Simulation summary

Calculations on tris(acetylacetonato)ruthenium adsorbed on AlN(0001) with three NH₂ and one NH₃ per four surface Al atoms (A = 1.00 nm², P = 10 Pa) with transition-state theory on rev-vdW-DF2//r2SCAN+rVV10 (remark: not checked against measurements; crowded by its periodic images; the polar slab has an unscreened field) yield a log₁₀ of the equilibrium fractional surface coverage of the undissociated molecule at 250 °C, reactions excluded of -10.1.

With transition-state theory on rev-vdW-DF2//r2SCAN+rVV10, we obtain for dichlorobis(cyclopentadienyl)hafnium adsorbed on a full inhibitor layer of aniline (bound by aniline → C6H6N* + ½ H2; 2.0 per nm²), less one molecule per cell, on bare W(110) (1.48 nm² cell, gas at 10 Pa) (remark: not checked against measurements; with estimated vibrations) a log₁₀ of the equilibrium fractional surface coverage of the undissociated molecule at 250 °C, reactions excluded of -1.0.

Calculations on H2 adsorbed on a full inhibitor layer of butylphosphonic acid (bound by BuPO3H2 → PC4H10O3* + ½ H2; 5.4 per nm²) on bare Cu(111) slab (A = 1.48 nm², P = 10 Pa) with transition-state theory on optB88-vdW//r2SCAN+rVV10 (remark: r2SCAN+rVV10 missed its lab check on layers' densities and losses; includes a rearrangement of the surface) yield a log₁₀ of the equilibrium fractional surface coverage of the undissociated molecule at 250 °C, reactions excluded of -6.4.

With transition-state theory on rev-vdW-DF2//r2SCAN+rVV10, we obtain for H2 adsorbed on a-Ta₂O₅ surface (4.7 OH·nm⁻²) in the final state of MoCl₅ → MoCl₄* + Cl* (whose relaxed geometry includes transfer of one O from the surface to Mo) (A = 1.27 nm², P = 10 Pa) (remark: not checked against measurements; one patch of a glass that a learned potential made; the precursor's own reaction is doubtful; the reference surface relaxed to a lower form; the slab has a lower form) a log₁₀ of the equilibrium fractional surface coverage of the undissociated molecule at 250 °C, reactions excluded of -7.6.

With transition-state theory on rev-vdW-DF2//r2SCAN+rVV10, we obtain for pyridine adsorbed on TiN(111), with a full layer of O in the places of the next N, and H on one O in three (0.93 nm² cell, gas at 10 Pa) (remark: not checked against measurements) a log₁₀ of the equilibrium fractional surface coverage of the undissociated molecule at 250 °C, reactions excluded of -5.4.

Calculations on tricarbonyl(trimethylenemethane)ruthenium adsorbed on a full inhibitor layer of acetic acid (bound by AcOH + OH* → C2H3O2* + H2O; 3.4 per nm²), less one molecule per cell, on W native oxide, modeled as a-WO₃ with 4.1 OH/nm² (A = 1.46 nm², P = 10 Pa) with transition-state theory on HSE06-D3(BJ)//r2SCAN+rVV10 (remark: not checked against measurements; one patch of a glass that a learned potential made; with estimated vibrations) yield a log₁₀ of the equilibrium fractional surface coverage of the undissociated molecule at 250 °C, reactions excluded of -5.8.

Calculations on TaCl5 adsorbed on non-crystalline Si₃N₄ with 4.3 surface NH₂ and 4.3 surface NH per square nanometer (A = 1.16 nm², P = 10 Pa) with transition-state theory on rev-vdW-DF2//r2SCAN+rVV10 (remark: not checked against measurements; includes a surface proton's move; one patch of a glass that a learned potential made; the slab has a lower form) yield a log₁₀ of the equilibrium fractional surface coverage of the undissociated molecule at 250 °C, reactions excluded of 0.0.

With transition-state theory on optB88-vdW//r2SCAN+rVV10, we obtain for tricarbonyl(cycloheptatriene)molybdenum adsorbed on a full inhibitor layer of butanethiol (bound by BuSH → C4H9S* + ½ H2; 5.9 per nm²), less one molecule per cell, on bare Mo(110) slab (A = 1.54 nm², P = 10 Pa) (remark: not checked against measurements; with estimated vibrations) a log₁₀ of the equilibrium fractional surface coverage of the undissociated molecule at 250 °C, reactions excluded of -6.1.